Simulation summary

* Pt4Ru4Sb (Pmma, #51): r²SCAN net magnetic moment μ 0.0 Bohr magnetons per atom
* GaLi2Y (Fm-3m, #225): GGA-PBE crystallographic density Dx 3.97 g/cm^3, ΔE vs. competing phases 47 meV per atom, cohesive energy 2.80 eV/atom, density of states at the Fermi level 0.21 per eV per atom
* Y2Te3 (diyttrium tritelluride) (R-3m, #166): GGA-PBE crystallographic density Dx 5.05 g/cm^3, ΔE vs. competing phases 64 meV per atom, cohesive energy 4.51 eV/atom
* Ac6Mn4O7P4 (P-4m2, #115): r²SCAN crystallographic density Dx 7.23 g/cm^3, ΔE vs. competing phases -109 meV per atom, cohesive energy 5.72 eV/atom
* bunsenite (nickelous oxide), transition: Néel: r²SCAN linear response, mean field mean-field Néel temperature T_N from linear-response theory 575 K
* Ti3P4 (titanium(IV) phosphide) (C2/m, #12): a learned potential, on a structure that the potential relaxed and DFT didn't volume after relaxation with a machine-learning interatomic potential instead of DFT 17.13 A^3/atom, E_f (MLIP energy and geometry, not DFT-relaxed) -0.793 eV/atom, ΔE_MLIP vs. competing phases (MLIP-relaxed, not DFT-relaxed) 266 meV per atom
* BaCuFeLaO5 (Pmm2, #25): r²SCAN+U crystallographic density Dx 6.54 g/cm^3, ΔE vs. competing phases 29 meV per atom
* BeF4LiNa (P-3m1, #164): GW (G₀W₀@r²SCAN) theoretical bandgap 12.6 eV
* Cl2NbO5Re (Cm, #8): r²SCAN+rVV10 net magnetic moment μ 0.0 Bohr magnetons per atom
* Ag2Cs2F5 (P4/mmm, #123): r²SCAN+rVV10 volume per atom 19 A^3/atom
* Ba3ClI5 (P2_1/m, #11): GGA-PBE net magnetic moment μ 0.0 Bohr magnetons per atom
* SrTeO4 (strontium tellurate) (Pbcn, #60): r²SCANh theoretical minimum direct energy gap 4.22 eV, theoretical band gap with SOC 4.21 eV, crystallographic density Dx 5.05 g/cm^3, ΔE vs. competing phases -112 meV per atom
* Ni2Sb2V (I-42d, #122): r²SCAN+rVV10 volume per atom 19 A^3/atom
* CoLiNaS2 (P3m1, #156): r²SCAN+rVV10 net magnetic moment μ 0.0 Bohr magnetons per atom
* AuORb (I4/mmm, #139): GGA-PBE ΔE vs. competing phases -76 meV per atom
* SrCaO2 (I41/amd): r²SCAN+rVV10 ΔEf -3.1 eV/atom